DFT results

r²SCAN+rVV10 run on amorphous indium aluminum zinc tin oxide (Al/(In+Al+Zn+Sn) = 0.21, Zn/(In+Al+Zn+Sn) = 0.16, Sn/(In+Al+Zn+Sn) = 0.1) (remark: a learned potential made the glass) finished: volumetric mass density = 6.044 g/cm^3, tensile modulus = 113 GPa, mean cation coordination number = 5.24, bond length (mean) = 2.062 Å, ΔE_form = -2.04 eV atom⁻¹
r²SCAN+rVV10 run on amorphous indium hafnium oxide (Hf/(In+Hf) = 0.11) (remark: a learned potential made the glass) finished: volumetric mass density = 7.094 g/cm^3, tensile modulus = 108 GPa, mean cation coordination number = 5.69, bond length (mean) = 2.150 Å, ΔE_form = -2.02 eV atom⁻¹